First-principles data

With PBE+D3(BJ), we obtain for a freestanding sheet of CuO an electronic DOS in a window of about ±0.4 eV centered on the Fermi energy of 0.443 states/eV per atom.

With r2SCAN, we obtain for the neutral point defect Cd_i in InCdSc6 (P-6m2) (24-atom host supercell) an electronic DOS in a window of about ±0.4 eV centered on the Fermi energy of 1.099 states/eV per atom.

Calculations on the neutral point defect C_i in ζ-Fe2N-type W2C (24-atom host supercell) with r2SCAN yield an electronic DOS in a window of about ±0.4 eV centered on the Fermi energy of 0.468 states/eV per atom.

With r2SCAN, we obtain for ordered Hf2.5Ti0.5CrN4 (I4/mmm) an electronic DOS in a window of about ±0.4 eV centered on the Fermi energy of 0.325 states/eV per atom, a spin polarization P close to the Fermi level of 18.44 %, a largest atomic spin magnetic moment of 3.051 μB and a Ti3CrN4–Hf3CrN4 mixing energy (P4/mmm endmembers as reference) of 2.276 meV atom⁻¹.

Calculations on Al substituting for Si (site 2 of 4) in Ti3PtSi4 (Pm) (12.5% Al) with r2SCAN yield an electronic DOS in a window of about ±0.4 eV centered on the Fermi energy of 0.522 states/eV per atom.

Calculations on a neutral S vacancy in TaMoS2Te2 (P-6m2) (24-atom cell) with r²SCAN+rVV10 (remark: doubtful) yield an electronic DOS in a window of about ±0.4 eV centered on the Fermi energy of 0.336 states/eV per atom.

Calculations on the point defect O_N (next to 3 Hf and 3 Nb) in ordered Hf0.75Zr0.25NbN2 (P-6m2) (1 of 16 replaced) with WC yield an electronic DOS in a window of about ±0.4 eV centered on the Fermi energy of 0.354 states/eV per atom.

Calculations on Pb substituting for Al in V3Al (Pm-3n) (1 in 8) with PBEsol (remark: doubtful) yield an electronic DOS in a window of about ±0.4 eV centered on the Fermi energy of 1.416 states/eV per atom and a net magnetic moment of the simulation cell (spin only) of 0.003 μB.

Calculations on orthorhombic RuZrP with revPBE yield an electronic DOS in a window of about ±0.4 eV centered on the Fermi energy of 0.551 states/eV per atom.

Calculations on the point defect W_Ta in MoTaN (P4/nmm) (12.5% W-doped) with PBE yield an electronic DOS in a window of about ±0.4 eV centered on the Fermi energy of 0.311 states/eV per atom.

With PBEsol, we obtain for AlInTe3 (R-3) (remark: doubtful) an electronic DOS in a window of about ±0.4 eV centered on the Fermi energy of 0.085 states/eV per atom.

Calculations on the neutral point defect Sb_As in BAlAsSb (Pmm2) (32-atom host supercell) with PBE yield an electronic DOS in a window of about ±0.4 eV centered on the Fermi energy of 0.093 states/eV per atom.

With PBEsol, we obtain for the neutral point defect Vac_V in VNbTaN3 (P3m1) (24-atom host supercell) an electronic DOS in a window of about ±0.4 eV centered on the Fermi energy of 0.364 states/eV per atom, a spin polarization P close to the Fermi level of 18.48 %, a net magnetic moment of the simulation cell (spin only) of 1.292 μB and a largest atomic spin magnetic moment of 0.392 μB.

With LDA, we obtain for a neutral Si vacancy (site 3 of 7) in Si7CGe6 (R3m) (42-atom cell) an electronic DOS in a window of about ±0.4 eV centered on the Fermi energy of 0.212 states/eV per atom.

With PBEsol, we obtain for a neutral Pt-on-Ge antisite in PtGe2 (Pnnm) (24-atom cell) an electronic DOS in a window of about ±0.4 eV centered on the Fermi energy of 0.412 states/eV per atom.

Calculations on the point defect S_Se (next to 3 Pt) in PtPdTe2Se2 (P3m1) (12.5% S-doped) with PBEsol yield an electronic DOS in a window of about ±0.4 eV centered on the Fermi energy of 0.389 states/eV per atom.

With PBEsol, we obtain for the neutral point defect V_Al in Al4Ni3Co (Im-3m) (32-atom host supercell) an electronic DOS in a window of about ±0.4 eV centered on the Fermi energy of 0.525 states/eV per atom, a spin polarization P close to the Fermi level of -5.14 % and a largest atomic spin magnetic moment of 0.621 μB.

With LDA, we obtain for the point defect C_N (next to 1 Nb and 5 Ti) in NbTi3N4 (Cmmm) (25% C-doped) an electronic DOS in a window of about ±0.4 eV centered on the Fermi energy of 0.370 states/eV per atom.

Calculations on ordered TiGe0.25Si1.75 (C2) with WC yield an electronic DOS in a window of about ±0.4 eV centered on the Fermi energy of 0.362 states/eV per atom.

Calculations on In3GaSe6 (R3) with r2SCAN (remark: doubtful) yield an electronic DOS in a window of about ±0.4 eV centered on the Fermi energy of 0.032 states/eV per atom.

Calculations on the neutral point defect V_Pt (site 2 of 3) in Al6Pt3Ir (P3m1) (30-atom host supercell) with PBEsol yield an electronic DOS in a window of about ±0.4 eV centered on the Fermi energy of 0.265 states/eV per atom.

With PBEsol, we obtain for TiTa5C6 (Cmmm) (remark: doubtful) an electronic DOS in a window of about ±0.4 eV centered on the Fermi energy of 0.305 states/eV per atom.

With PBE, we obtain for V substituting for W in tetragonal WSi2 (I4/mmm) (20% V) an electronic DOS in a window of about ±0.4 eV centered on the Fermi energy of 0.229 states/eV per atom.

With r2SCAN, we obtain for the neutral point defect V_Ru in hcp Ru (P63/mmc) (36-atom host supercell) an electronic DOS in a window of about ±0.4 eV centered on the Fermi energy of 0.846 states/eV per atom.

With r2SCAN, we obtain for Zr3Se4Te2 (P3m1) an electronic DOS in a window of about ±0.4 eV centered on the Fermi energy of 0.145 states/eV per atom.

With rev-vdW-DF2, we obtain for VTiTa2O8 (Cm) an electronic DOS in a window of about ±0.4 eV centered on the Fermi energy of 0.353 states/eV per atom, a spin polarization P close to the Fermi level of 53.37 % and a largest atomic spin magnetic moment of 1.843 μB.

With TPSS, we obtain for ZnCu3 (P-6m2) an electronic DOS in a window of about ±0.4 eV centered on the Fermi energy of 0.290 states/eV per atom.

With RPBE, we obtain for the point defect P_C (next to 3 Si and 1 Ta) in TaSiC2 (P63mc) (1 of 16 replaced) an electronic DOS in a window of about ±0.4 eV centered on the Fermi energy of 0.336 states/eV per atom.

Calculations on Co3FeTi4 (Im-3m) with PBE yield an electronic DOS in a window of about ±0.4 eV centered on the Fermi energy of 0.835 states/eV per atom, a spin polarization P close to the Fermi level of 31.80 % and a largest atomic spin magnetic moment of 0.834 μB.

Calculations on MnCoSrBaO5 (Pmmm) with r2SCAN yield an electronic DOS in a window of about ±0.4 eV centered on the Fermi energy of 0.193 states/eV per atom, a spin polarization P close to the Fermi level of -14.81 % and a largest atomic spin magnetic moment of 3.165 μB.

Calculations on the point defect Ru_Co (site 2 of 3) in PtCo2Fe3 (P4/mmm) (12.5% Ru-doped) with PBEsol yield an electronic DOS in a window of about ±0.4 eV centered on the Fermi energy of 1.074 states/eV per atom, a spin polarization P close to the Fermi level of -40.65 %, a net magnetic moment of the simulation cell (spin only) of 46.32 μB and a largest atomic spin magnetic moment of 2.787 μB.

Calculations on I substituting for Br in ZrBr3 (P63/mcm) (16.7% I) with LDA+SOC (remark: doubtful) yield an electronic DOS in a window of about ±0.4 eV centered on the Fermi energy of 0.345 states/eV per atom.